DFT results

compound & symmetry & case & method & WF [eV] \\
\hline
LaGaBiSb & No. 20 & (150) face & r2SCAN+rVV10 & 3.80 \\
Fe5Ge2B & No. 140 & (112) face & DFT-r2SCAN & 4.50 \\
WSi & P213 & (210) surface & DFT-r2SCAN & 4.71 \\
NbAu3 & No. 139 & (001) face & r2SCAN+rVV10 & 4.88 \\